Formula, Symmetry, System, Functional, Lattice parameter a [Å], Unit cell dimension b [Å], Lattice parameter c [Å], Calculated density [g cm⁻³], Average nearest-neighbour interatomic distance [Å], Shortest center-to-vertex distance in the Pt coordination polyhedron [Å]
Ca2PtRhSi2, P21/m, -0.75% equibiaxial strain in (001), r2SCAN, 7.196, 4.017, 8.146, 6.125, 2.635, 2.476